{"formula": "Na4TiO4", "sg": "P-1", "case": "neutral O vacancy (site 4 of 4), 36-atom cell", "xc": "r2SCAN", "maximum host-atom displacement [Å]": 0.111}
{"formula": "CaFeGaO4", "sg": "Cmcm", "case": "neutral Li interstitial, 28-atom cell", "xc": "r2SCAN", "maximum host-atom displacement [Å]": 0.342}
{"formula": "monoclinic Zn6S5Se", "sg": "Cm, monoclinic", "case": "neutral hydrogen interstitial, 36-atom cell", "xc": "HSE06", "maximum host-atom displacement [Å]": 0.570}
{"formula": "tetragonal ordered CdS0.2Se0.8", "sg": "I-4, tetragonal", "case": "neutral copper interstitial, 30-atom cell", "xc": "r2SCAN", "maximum host-atom displacement [Å]": 0.122}
{"formula": "Ti5P3", "sg": "P63/mcm", "case": "neutral H interstitial, 32-atom cell", "xc": "r2SCAN", "maximum host-atom displacement [Å]": 0.019}
{"formula": "triclinic Ag3MnP2O8", "sg": "P-1, triclinic", "case": "neutral vacancy on the oxygen sublattice (site 1 of 4), 42-atom cell", "xc": "HSE06", "maximum host-atom displacement [Å]": 0.195}
{"formula": "tetragonal GdCu2O4", "sg": "I41/a, tetragonal", "case": "neutral hydrogen interstitial, 28-atom cell", "xc": "PBEsol", "maximum host-atom displacement [Å]": 0.172}
{"formula": "rhombohedral Ni2Se3", "sg": "R-3c, rhombohedral", "case": "neutral interstitial selenium, 30-atom cell", "xc": "r2SCAN", "maximum host-atom displacement [Å]": 0.252}
{"formula": "tetragonal TaMo3", "sg": "P4/mmm, tetragonal", "case": "neutral vacancy on the molybdenum sublattice (site 4 of 4), 32-atom cell", "xc": "r2SCAN", "maximum host-atom displacement [Å]": 0.057}
{"formula": "tetragonal Bi3O4Br", "sg": "P4/mmm, tetragonal", "case": "neutral interstitial bismuth, 32-atom cell", "xc": "r2SCAN", "maximum host-atom displacement [Å]": 1.352}
{"formula": "orthorhombic ScZnIn2", "sg": "Cmcm, orthorhombic", "case": "neutral hydrogen interstitial, 32-atom cell", "xc": "r2SCAN", "maximum host-atom displacement [Å]": 0.292}
{"formula": "triclinic GeFCl", "sg": "P1, triclinic", "case": "neutral interstitial germanium, 36-atom cell", "xc": "rVV10", "remark": "doubtful: a reported test of magnetic order or of stability may not show what is said of it", "maximum host-atom displacement [Å]": 1.576}
{"formula": "tetragonal SrInBi2", "sg": "P4/mmm, tetragonal", "case": "neutral oxygen interstitial, 32-atom cell", "xc": "r2SCAN", "maximum host-atom displacement [Å]": 0.561}
{"formula": "orthorhombic Au4FBr3", "sg": "Cmm2, orthorhombic", "case": "neutral vacancy on the gold sublattice (next to 1 F), 32-atom cell", "xc": "r2SCAN+D3(BJ)", "maximum host-atom displacement [Å]": 0.531}
{"formula": "Cr2AgS4", "sg": "I41/amd", "case": "neutral Ag interstitial, 28-atom cell", "xc": "r2SCAN", "maximum host-atom displacement [Å]": 1.617}
{"formula": "defect chalcopyrite HgGa2S4", "case": "neutral hydrogen interstitial, 35-atom cell", "xc": "r2SCAN", "maximum host-atom displacement [Å]": 0.427}